Calculations on tetragonal Sr<sub>2</sub>Zn<sub>7</sub>In intermetallic (P-4m2) with r²SCAN yield a formation energy of -0.27 eV per atom.